Computed values

We ran HSE06 ΔSCF on r²SCAN+rVV10 geometries on an N atom (in C6H16HfN2; bonded to 2 C and Hf) of the adsorbed product of the step O-H* + O-Hf(NEtMe)3* → (O)2Hf(NEtMe)2* + HNEtMe (earlier: Hf(NEtMe)4 binds at O-H and loses NEtMe as HNEtMe) on surface-hydroxylated m-HfO2(-111) (2.3 OH_t and 2.3 OH_br per nm²) (at a coverage of 0.76/nm²) (remark: not checked against measurements; the product may have lower forms) and found that its ΔBE(N 1s) relative to N bonded to 2 C and 1 Hf in Hf(NEtMe)4(g) is -0.14 eV.
We ran RPBE ΔSCF on r²SCAN+rVV10 geometries on an N atom (in C2H5N; bonded to 2 C, and to Al and Ru of the surface) of reacted Ta(NMe2)5 (split into C8H24N4Ta (on Al and Ru), C2H5N (on Al and Ru) and H (on Ru)) on bare RuAl(110) (coverage 1.00 per nm²) (remark: not checked against measurements; other products may be lower) and found that its N 1s binding energy shift relative to the average over inequivalent N atoms bonded to 2 C and Ta in gas-phase Ta(NMe2)5, with the work function of the adsorbate-free surface added is 0.64 eV.
We ran HSE06 ΔSCF on r²SCAN geometries on the B–vacancy complex (B_{Ga}–V_{Ga}) in wurtzite GaN [P63mc, #186] (charge -3, atom: N with 3 Ga at 1.84 to 1.85 Å, 2.1 Å from the defect) (remark: such values missed their lab check) and found that its N 1s core-level shift relative to the perfect crystal is -2.63 eV.
We ran HSE06 ΔSCF on r²SCAN geometries on the B–vacancy complex (B_{Al}–V_{N}) in wurtzite AlN [P63mc, #186] (charge +3, atom: N with 1 B at 1.53 Å and 3 Al at 1.97 to 1.98 Å, 1.5 Å from the defect) (remark: such values missed their lab check) and found that its N 1s core-level shift relative to the perfect crystal is 2.12 eV.
We ran r²SCAN ΔSCF on r²SCAN+rVV10 geometries on an N atom (bonded to H, C and N) of intact adsorbed benzotriazole on clean Ir(111) surface (at a coverage of 0.98/nm²) (remark: not checked against measurements) and found that its core-level N 1s binding-energy shift (relative to N bonded to H, C and N in gaseous benzotriazole, after adding the adsorbate-free surface's work function) is -1.80 eV, its initial-state part of the N 1s shift (relative to N bonded to H, C and N in gaseous benzotriazole, after adding the adsorbate-free surface's work function) is 1.16 eV and its final-state (screening) part of the N 1s shift (relative to N bonded to H, C and N in gaseous benzotriazole, after adding the adsorbate-free surface's work function) is -2.96 eV.
When Sb on Si's site next to interstitial N in diamond cubic Si [Fd-3m] (charge +2, atom: N with 3 Si at 1.70 to 1.79 Å, part of the defect) is calculated with HSE06 ΔSCF on r²SCAN geometries (remark: such values missed their lab check; one k-point can split like atoms by about 0.3 eV), the N 1s core-level binding energy shift relative to substitutional N on the Si site in charge state -1 is 1.01 eV.
When an N atom (bonded to 2 H, and to 2 Ru of the surface) of intact adsorbed NH2 on H-covered Ru(0001) (θ = 1 ML, fcc sites) (at a coverage of 0.99/nm²) is calculated with RPBE ΔSCF on r²SCAN+rVV10 geometries (remark: not checked against measurements; at best metastable, as a reacted form is lower; a bond of the surface opens), the N 1s CLS relative to N coordinated to 3 H in an isolated NH3 molecule, with the pre-adsorption surface work function added is -2.50 eV.
When an N atom (bonded to 3 F, and to Ti of the surface) of intact adsorbed NF3 on clean C54 TiSi2(001) surface (at a coverage of 0.64/nm²) is calculated with PBEsol ΔSCF on r²SCAN+rVV10 geometries (remark: not checked against measurements; the thin slab distorts; the surface is metastable, as it has a lower form; at best metastable, as a reacted form is lower), the N 1s CLS relative to N coordinated to 3 F in an isolated NF3 molecule, with the pre-adsorption surface work function added is -5.32 eV.
We ran HSE06 ΔSCF on r²SCAN+rVV10 geometries on an N atom (in C6H18HfN3; bonded to 2 H and Hf; accepting an H bond from O) of the adsorbed product of the step O-Hf(NEtMe)3* + NH3 → O-Hf(NH2)(NEtMe)2* + HNEtMe (earlier: Hf(NEtMe)4 binds at O-H and loses NEtMe as HNEtMe) on SiO2(101) (α-cristobalite, single SiOH: 4.9 nm⁻²) (at a coverage of 0.61/nm²) (remark: not checked against measurements; the product may have lower forms) and found that its N 1s XPS peak shift in binding energy, referenced to N with 3 bonded H neighbours in NH3 vapour is -2.05 eV.
We ran r²SCAN ΔSCF on substitutional C on the N site (C_{N}) in Si2N2O [Cmc21, #36] (charge +1, atom: N with 3 Si at 1.72 to 1.76 Å, 2.8 Å from the defect) (remark: such values missed their lab check; less sure, as charge may have moved towards the hole) and found that its N 1s core-level shift relative to the perfect crystal is 0.59 eV and its screening contribution to the N 1s binding-energy shift with respect to the pristine crystal is -0.60 eV.
We ran r²SCAN ΔSCF on the C–O complex (C_{Si}–O_{i}) in β-Si3N4 (charge -2, atom: N with 1 C at 1.43 Å and 2 Si at 1.77 to 1.79 Å, 1.4 Å from the defect) (remark: such values missed their lab check) and found that its N 1s binding energy shift with respect to the corresponding site in the pristine bulk is -0.11 eV, its ΔE_B(N 1s) relative to the perfect-crystal N site average is -0.01 eV, its initial-state contribution to the N 1s core-level shift relative to the same site in the perfect crystal is -0.03 eV and its screening contribution to the N 1s binding-energy shift with respect to the corresponding site in the pristine crystal is -0.08 eV.
When an N atom (bonded to 2 C and Ta; one of 3 alike) of intact adsorbed Ta(NMe2)5 on pristine surface of amorphous InGaZnO4 (at a coverage of 0.86/nm²) is calculated with PBEsol ΔSCF on r²SCAN+rVV10 geometries (remark: not checked against measurements; one small patch, and a learned potential made the glass; partly dissociated, with a bond stretched by over 18%; at best metastable, as a reacted form is lower; a bond of the surface opens), the core-level N 1s binding-energy shift (relative to N bonded to 2 C and Ta in gaseous Ta(NMe2)5, 1.45, 1.45 and 2.04 Å from its heavy neighbours) is 0.64 eV.
When an N atom (in C6H18N3Si; bonded to 2 C and Si, and to Si of the surface) of reacted SiH(NMe2)3 (split into C6H18N3Si (on Si) and H (on Ni)) on pristine NiSi(010) in the Pnma setting with b as the smallest lattice parameter (at a coverage of 0.89/nm²) is calculated with r²SCAN ΔSCF on r²SCAN+rVV10 geometries (remark: not checked against measurements; the thin slab distorts; the surface is metastable, as it has a lower form; other products may be lower), the chemical shift ΔE_b of the N 1s core level, vacuum-referenced by adding the adsorbate-free surface's work function, relative to N bound to 2 C and Si in an isolated HSi(NMe2)3 molecule is 1.16 eV, the initial-state part of the N 1s shift (relative to N bonded to 2 C and Si in gaseous SiH(NMe2)3, after adding the adsorbate-free surface's work function) is 3.69 eV and the final-state (screening) part of the N 1s shift (relative to N bonded to 2 C and Si in gaseous SiH(NMe2)3, after adding the adsorbate-free surface's work function) is -2.53 eV.
When an N atom (in C6H18HfN3; bonded to 2 C and Hf, and to W of the surface; one of 2 alike) of the adsorbed product of the step Hf(NMe2)4 → Hf(NMe2)3* + NMe2* on clean W(110) surface (at a coverage of 0.88/nm²) is calculated with PBEsol ΔSCF on r²SCAN+rVV10 geometries (remark: not checked against measurements; the product may have lower forms), the N 1s XPS chemical shift vs. N bonded to 2 C and Hf in tetrakis(dimethylamido)hafnium vapor with the work function of the adsorbate-free surface added is 0.62 eV.
We ran PBEsol ΔSCF on HSE06 geometries on an N atom (bonded to 3 Ga at 1.99 Å and 2 Al at 2.02 to 2.29 Å; 5.0 Å from the defect's centre; 4.0 Å into the Al0.25Ga0.75N from the interface at the N face (000-1) of GaN) at an N vacancy (charge +3; 0.9 Å into the GaN from the interface at the N face (000-1) of GaN) in a stack of Al0.25Ga0.75N grown pseudomorphically on GaN(0001) (remark: atoms' shifts narrowly missed their lab check; one small model of the interface; the alloy is an ordered stand-in) and found that its N 1s core-level shift relative to the same atom in the defect-free structure is 1.22 eV, its ΔE_B^initial(N 1s) vs. the same atom without the defect is 1.34 eV and its final-state contribution to the N 1s core-level shift relative to the same atom without the defect is -0.12 eV.
We ran r²SCAN ΔSCF on Mg on B's site in h-BN [P63/mmc] (at the measured lattice, charge -1, atom: N with 3 B at 1.47 Å and 1 Mg at 2.23 Å, 2.2 Å from the defect) (remark: such values missed their lab check) and found that its N 1s core-level shift relative to the perfect crystal is 0.32 eV, its initial-state term of ΔE_B(N 1s) (defective minus perfect crystal) is 0.38 eV and its screening contribution to the N 1s binding-energy shift with respect to the pristine crystal is -0.06 eV.
We ran r²SCAN ΔSCF on r²SCAN+rVV10 geometries on an N atom (bonded to 2 C and Hf; one of 2 alike) of intact adsorbed Hf(NEtMe)4 on bare monoclinic ZrO2(-111) (coverage 0.75 per nm²) (remark: not checked against measurements) and found that its ΔBE(N 1s) relative to N bonded to 2 C and 1 Hf in Hf(NEtMe)4(g) is -0.68 eV, its initial-state N 1s CLS (ref. N bound to 2 C and Hf in TEMAH gas) is 0.26 eV and its contribution of final-state effects to the N 1s XPS shift relative to nitrogen bonded to 2 C and Hf in gaseous tetrakis(ethylmethylamido)hafnium is -0.94 eV.
We ran r²SCAN ΔSCF on r²SCAN+rVV10 geometries on an N atom (bonded to 2 C, and to Mo of the surface) of intact adsorbed 1,2,4-triazole on clean Mo(110) surface (at a coverage of 0.89/nm²) (remark: not checked against measurements) and found that its core-level N 1s binding-energy shift (relative to N bonded to 2 C in gaseous triazole, after adding the adsorbate-free surface's work function) is -2.18 eV, its initial-state part of the N 1s shift (relative to N bonded to 2 C in gaseous triazole, after adding the adsorbate-free surface's work function) is 1.46 eV and its final-state (screening) part of the N 1s shift (relative to N bonded to 2 C in gaseous triazole, after adding the adsorbate-free surface's work function) is -3.64 eV.
We ran PBEsol ΔSCF on HSE06 geometries on an N atom (bonded to 3 Si at 1.71 to 1.84 Å; 2.4 Å from the defect's centre; 3.0 Å into the amorphous Si3N4 from the interface) at interstitial H (charge -1; 1.1 Å into the amorphous Si3N4 from the interface) in a stack of Si(001) with an overlayer of Si3N4 (remark: atoms' shifts narrowly missed their lab check; one small model of the interface) and found that its N 1s binding energy shift relative to the average inside the defect-free amorphous Si3N4 is -1.13 eV, its initial-state component of the N 1s binding-energy shift, referenced to the average peak position inside the pristine a-Si3N4 is -1.00 eV and its N 1s CLS, screening part (ref. mean line inside defect-free a-Si3N4) is -0.13 eV.
When an N atom (bonded to 2 C and Si; one of 2 alike) of intact adsorbed SiH(NMe2)3 on F-terminated amorphous Al2O3 (7.2 F nm⁻²) (at a coverage of 0.90/nm²) is calculated with HSE06 ΔSCF on r²SCAN+rVV10 geometries (remark: not checked against measurements; one small patch, and a learned potential made the glass; the surface is metastable, as it has a lower form), the N 1s core-level shift relative to N bonded to 2 C and Si in gas-phase SiH(NMe2)3 is 1.23 eV.
When an N atom (bonded to 4 Ga at 1.94 to 2.05 Å; 2.0 Å from the defect's centre; 1.2 Å into the GaN from the interface at the Ga face (0001) of GaN) at a Ga dangling bond (backed by three N) (charge 0; spin moment 1 μB; 0.6 Å into the GaN from the interface at the Ga face (0001) of GaN) in a stack of SiO2 on the polar planes of GaN is calculated with HSE06 ΔSCF (remark: atoms' shifts narrowly missed their lab check; one small model of the interface; the mean of any spin-split line), the N 1s core-level shift relative to the same atom in the defect-free structure is -0.07 eV.
When an N atom (bonded to 4 Si at 1.79 to 2.02 Å; 5.9 Å from the defect's centre; 1.7 Å into the amorphous Si4O5N2 from the interface) at a Si vacancy (charge 0; 1.8 Å into the Si from the interface) in a stack of Si(001) with an overlayer of Si4O5N2 is calculated with HSE06 ΔSCF (remark: atoms' shifts narrowly missed their lab check; one small model of the interface; atoms move off their sites; not converged with the cell's size), the N 1s binding energy shift relative to the average inside the defect-free amorphous Si4O5N2 is 0.85 eV.
When an N atom (bonded to 2 H and C, and to Cu of the surface) of intact adsorbed MeNH2 on clean Cu(111) surface (at a coverage of 1.14/nm²) is calculated with RPBE ΔSCF on r²SCAN+rVV10 geometries (remark: not checked against measurements), the core-level N 1s binding-energy shift (relative to N bonded to 2 H and C in gaseous MeNH2, after adding the adsorbate-free surface's work function) is -0.58 eV.
When the N–vacancy complex (N_{Se}–V_{Se}) in 2H-WSe2 (2H polytype, at the measured lattice, charge -1, atom: N with 3 W at 1.99 to 2.05 Å, part of the defect) is calculated with HSE06 ΔSCF on r²SCAN geometries (remark: such values missed their lab check; the ground state's spin is unsure), the N 1s core-level binding energy shift relative to substitutional N on the Se site in charge state -1 is 0.13 eV.
When an N atom (bonded to 3 Si at 1.73 to 1.78 Å; 0.4 Å into the Si from the interface) in a stack of Si(001) with an overlayer of Si2N2O is calculated with PBEsol ΔSCF on HSE06 geometries (remark: atoms' shifts narrowly missed their lab check; one small model of the interface; includes this model's interface dipole), the N 1s BE shift (reference: mean peak position inside the amorphous Si2N2O film) is -0.51 eV, the initial-state (IS) term of the N 1s core-level shift (CLS) with the mean line inside the amorphous Si2N2O taken as zero is 0.21 eV and the final-state part of the N 1s CLS (vs. a-Si2N2O interior mean) is -0.72 eV.
We ran r²SCAN ΔSCF on r²SCAN+rVV10 geometries on an N atom (in C11H24HfN3; bonded to 2 C and Hf; N-C 1.44 to 1.45 Å, N-Hf 2.01 Å) of reacted HfCp(NMe2)3 (turned into C11H24HfN3 (with H from the slab, on O)) on hydroxylated anatase TiO2(001), with 4.7 terminal OH per nm² (coverage 0.78 per nm²) (remark: not checked against measurements; the real surface's full reconstruction is left out; other products may be lower) and found that its shift in N 1s core-electron binding energy (CEBE) from N coordinated to 2 C and one Hf in an isolated HfCp(NMe2)3 molecule is -0.27 eV, its initial-state N 1s binding-energy shift vs. N bound to 2 C and Hf in gas-phase CpHf(NMe2)3 is 0.78 eV and its final-state (relaxation) contribution to the N 1s binding-energy shift vs N bound to 2 C and one Hf in gaseous CpHf(NMe2)3 is -1.05 eV.